Simulation summary

Formula  Space group  System  Method  Remark  Result
amorphous mixed oxide of indium, gallium and zinc in the atomic proportions 4:2:3  -  O atom (neighbours Zn at 2.04 Å (which has 4 O), In at 2.16 Å (5 O), In at 2.25 Å (5 O), In at 2.27 Å (6 O); 2.88 Å from the defect) at an O vacancy (charge 0; the missing O was bonded to 2 In and 2 Ga; nearest metals Ga at 1.5 Å, Ga at 1.9 Å, In at 2.4 Å, In at 2.5 Å and Zn at 3.5 Å)  HSE06 on r2SCAN geometries  such values missed their lab check; a learned potential made the glass; it may ionize in a larger cell  quadrupole coupling C_Q of ¹⁷O -2.11 MHz; field-gradient asymmetry η 0.45
clean TiSi2(001) with the C54 structure  -  reaction HfCl4 → HfCl4* (between the inhibitors) at a full inhibitor layer of (dimethylamino)trimethylsilane (bound by SiMe3(NMe2) → SiC3H9* + C2H6N*; 1.3 per nm²), lateral cell area 1.57 nm², under 10 Pa of gas  transition-state theory on r2SCAN+rVV10  not checked against measurements; from a constrained structure, not a true saddle; the inhibitors move aside, over an unknown barrier; the slab has a lower form; the top may be a constrained point on the way into the layer; with estimated vibrations  Arrhenius activation energy of the reaction from the adsorbed state (250 °C) 0.06 eV; log10 of the prefactor of the reaction from the adsorbed state in s⁻¹ (250 °C) 13.5; log10 of the rate constant of the reaction from the adsorbed state in s⁻¹ (250 °C) 12.8; log10 of the reverse rate constant in s⁻¹ (250 °C) -3.1; log10 of the reaction probability per collision (250 °C) -0.1
TaRuTe4  Pmn21  r2SCAN structure, axes a < b < c  r2SCAN + Boltzmann transport with a constant mean free path  this method missed its lab check; without dispersion, so weakly bound layers or chains may lie too far apart; a component's sign depends on the scattering that is assumed; so anisotropic that a polycrystal's value can lie far from the mean  ordinary weak-field Hall coefficient at 295 K (negative if electron-like) (field along a) 46.2 ×10⁻¹⁰ m³/C; ordinary weak-field Hall coefficient at 295 K (negative if electron-like) (field along b) 10.1 ×10⁻¹⁰ m³/C; ordinary weak-field Hall coefficient at 295 K (negative if electron-like) (field along c) -1.62 ×10⁻¹⁰ m³/C; ordinary weak-field Hall coefficient at 295 K (negative if electron-like) (averaged over directions) 18.3 ×10⁻¹⁰ m³/C
Pd + Tl system (two neutral atoms in free space)  -  collision: head-on, energy: CM frame, electronic state: lowest found  scalar-relativistic r2SCAN  not checked against measurements; lacks spin-orbit coupling, which matters here  distance of closest approach (at 1 eV) 1.993 Å; distance of closest approach (at 3 eV) 1.908 Å; distance of closest approach (at 10 eV) 1.741 Å; distance of closest approach (at 30 eV) 1.532 Å; distance of closest approach (at 100 eV) 1.262 Å; distance of closest approach (at 300 eV) 1.006 Å
reaction ring-C6* → chain-C6* on Ru/Si-terminated CsCl-type RuSi(110)  -  chain-C6: a chain of bare carbon atoms, ring-C6: a ring of bare carbon atoms  optB88-vdW//rev-vdW-DF2  not checked against measurements; the surface itself rearranges  reaction energy (each species adsorbed separately) 0.30 eV
amorphous In-Ga-O with In:Ga = 1:1  -  O atom (bonded to 2 In and 1 Ga; 2.52 Å from the defect) at interstitial H (charge -1; as a hydroxyl; nearest metals Ga at 2.4 Å, Ga at 2.5 Å, Ga at 2.5 Å, Ga at 2.8 Å and In at 2.9 Å)  HSE06 on r2SCAN geometries  such values missed their lab check; a learned potential made the glass; it may ionize in a larger cell; metals trap two of the electrons, and in HSE06 such forms are almost never as stable as charge +1; includes a lasting rearrangement of the glass  quadrupole coupling C_Q of ¹⁷O 5.19 MHz
the reaction SiHF2* → SiHF* + F* on Si-terminated TaSi2(10-12)  -  -  optB88-vdW//rev-vdW-DF2  not checked against measurements; the surface itself rearranges  reaction energy (each species adsorbed separately) -0.07 eV
second transition state in the aqueous cleavage of the Si-O bond of Si(OH)2-O in the ring Si(OH)2O(SiH2O) (a cluster model of strained SiO2) by HF with H3O⁺  -  3 further explicit waters, etchant at 1 mol/L, its parts already together, associative path; at this point: Si-O breaks and H transfer  ωB97M-V/SMD//B3LYP-D4  -  Si-O Wiberg bond order (bond to the leaving group) 0.38; intrinsic atomic orbital charge on the central Si 1.94 e; intrinsic atomic orbital charge on the leaving O -0.92 e
monoclinic HfO2  P21/c  interstitial Cu, charge 0, spin 1/2, about C1 symmetry, nucleus: Hf with 7 O at 2.04 to 2.29 Å, 4.29 Å from the atom with the most spin  PBEsol on HSE06 geometries  hardly checked against measurements for such a metal; this charge is never the stable one; the orbital term is left out, and may be large; the isotropic part lacks core polarization  isotropic ¹⁷⁷Hf hyperfine coupling a 48.1 MHz; axial ¹⁷⁷Hf hyperfine coupling b (A∥ = a + 2b) 1.40 MHz
oxygen vacancy near the a-Al2O3/a-InGaZnO4 interface  -  depth in a-Al2O3 = 0.4 Å, relative to interface 2  r²SCAN  one site in one model; shallow levels aren't counted; includes a wider rearrangement of the stack; a lower structure may be missing  stable charge across the gap of amorphous InGaZnO4 2 e
O interstitial in amorphous In-Ga-Zn-O (In:Ga:Zn = 1:2:1)  -  settles as a peroxide anion when the defect charge is 0, O coordination 1.97 Å (Ga) and 2.06 Å (Zn), partner O coordination 2.15 and 2.16 Å (both In)  DD-PBE0  a learned potential made the glass; not checked against measurements, and a related check on crystals missed; a single hole may be bound too weakly; one site in one model  effective correlation energy U -1.45 eV
CoCp(CO)2 adsorbed on Ge(100)-(2×1), with one Cl on each dimer atom  -  coverage 0.78 per nm², intact  r2SCAN+rVV10  not checked against measurements  adsorption energy (negative if bound) -0.48 eV
A7 phosphorus  R-3m  after r2SCAN structural relaxation  r2SCAN + Boltzmann transport with a constant mean free path  not checked against measurements; without dispersion, so weakly bound layers or chains may lie too far apart  transverse orbital magnetoresistance Δρ/ρ (averaged over three axes, with field times mean free path at 100 T nm) 4.2 %; transverse orbital magnetoresistance Δρ/ρ (averaged over three axes, with field times mean free path at 1000 T nm) 120 %; longitudinal orbital magnetoresistance Δρ/ρ (averaged over three axes, with field times mean free path at 100 T nm) 1.9 %; longitudinal orbital magnetoresistance Δρ/ρ (averaged over three axes, with field times mean free path at 1000 T nm) 38 %
MoO2I2 on the (321) surface of molybdenum  -  -  rev-vdW-DF2  this method missed its lab check  adsorption energy (negative if bound) -7.06 eV; formation energy (against Mo(s), HI(g), H2O(g) and H2(g)) -7.64 eV
pristine cobalt (0001) substrate  -  S atom (in C2H5S; bonded to C, and to 3 Co of the surface) of reacted EtSH (split into C2H5S (on Co) and H (on Co)), coverage 1.19 × 10¹⁴ cm⁻²  PBEsol ΔSCF on r2SCAN+rVV10 geometries  not checked against measurements; other products may be lower  core-level S 2p3/2 binding-energy shift (relative to S bonded to H and C in gaseous EtSH, after adding the adsorbate-free surface's work function) -1.79 eV
(111) surface of iridium with 25% of its fcc hollows occupied by oxygen in a 2×2 superstructure  -  surface Ir atom (bonded to O and 9 Ir, and to I of the adsorbate; 1.1 Å below the adsorbate-free surface's top heavy atom; one of 3 alike) beside intact adsorbed HfI4, coverage 0.98 × 10¹⁴ cm⁻²  r2SCAN+rVV10  partly dissociated, with a bond stretched by over 18%; at best metastable, as a reacted form is lower; a bond of the surface opens  bond length Ir-O 2.06 Å; shortest bond length Ir-Ir 2.63 Å; longest bond length Ir-Ir 2.82 Å; bond length Ir-I (to the adsorbate) 2.83 Å
oxygen vacancy near the a-HfO2/a-SiO2 interface  -  3.1 Å deep in the a-SiO2 layer measured from interface 1, bonded to 2 Si  HSE06  one site in one model; a metastable level; this method missed its lab check  transition level above valence band of amorphous SiO2 (+1/0) 3.11 eV; transition level below conduction band of amorphous SiO2 (+1/0) 4.36 eV
clean (0001) face of hexagonal-phase La2O3  -  reaction La* + HCOOH(g) → La(HCOO)* + H* (on O) at a top La atom (originally bonded to 6 O), 1.20 nm² slab cell  HSE06-D3(BJ)//r2SCAN+rVV10  not checked against measurements  reaction energy of the ligand's uptake -2.02 eV
Ga2O3 with an amorphous structure  -  O atom (bonded to 3 Ga at 1.91 to 1.95 Å), sample 2, generated by quenching, no defect introduced  r²SCAN  such values missed their lab check; a learned potential made the glass  quadrupole coupling C_Q of ¹⁷O 4.83 MHz; field-gradient asymmetry η 0.39
BaHg2Tl2  P42/mnm  r2SCAN structure  HSE06  -  ballistic conductance per area (across the (001) plane) 0.284 ×10¹⁵ S/m²; ballistic conductance per area (across the (100) plane) 0.192 ×10¹⁵ S/m²; ballistic conductance per area (across the (110) plane) 0.196 ×10¹⁵ S/m²; ballistic conductance per area (across the (101) plane) 0.277 ×10¹⁵ S/m²; ballistic conductance per area (across the (111) plane) 0.268 ×10¹⁵ S/m²
a-Al2O3 slab with 7.2 surface OH per nm²  -  reaction O-H* + RuO4 → O-RuO3(OH)*, lateral cell area 1.11 nm², under 10 Pa of gas  transition-state theory on r2SCAN+rVV10  this method missed its lab check on sticking probabilities; includes a surface proton's move; one patch of a glass that a learned potential made; other bonds change too; the product can fall back, so it assumes a further step that takes 1 s; the slab has a lower form; with estimated vibrations  log10 of the net rate per site in s⁻¹, ignoring competing reactions (150 °C) -13.7; log10 of the net rate per site in s⁻¹, ignoring competing reactions (250 °C) -13.7; log10 of the net rate per site in s⁻¹, ignoring competing reactions (350 °C) -13.7; log10 of the net rate per site in s⁻¹, ignoring competing reactions (450 °C) -13.7
bare RuAl(110)  -  F atom (bonded to Mo, and to Al of the surface; F-Mo 2.26 Å, F-surface Al 1.81 Å; one of 2 alike) of intact adsorbed MoF6, coverage 1.00 per nm²  r2SCAN+rVV10  partly dissociated, with a bond stretched by over 18%; at best metastable, as a reacted form is lower  height above the adsorbate-free surface's top heavy atom 1.8 Å
gas-phase reaction SiH2(CH3)2 → SiH(CH3)2 + H  -  -  a collision-limit estimate on ωB97M-V//PBE0-D3(BJ) with Lindemann falloff  not checked against measurements  log10 of an upper bound on the rate constant in s⁻¹ (300 °C, in 100 Pa of N2) -18.8
the aqueous cleavage of the Si-N bond of Si(OSiH3)3-NHSiH3 (a cluster model of silicon oxynitride) by F⁻  -  3 further explicit waters, etchant at 1 mol/L, associative path  LC-ωPBE-D3(BJ)/SMD//B3LYP-D4  this method missed its lab check  Gibbs energy of the third intermediate relative to the separated reactants (adduct, 25 °C) 31.8 kJ/mol; Gibbs energy of the fourth transition state relative to the separated reactants (Si-N breaks, 25 °C) 46.3 kJ/mol; Gibbs energy of the product complex relative to the separated reactants (25 °C) 15.7 kJ/mol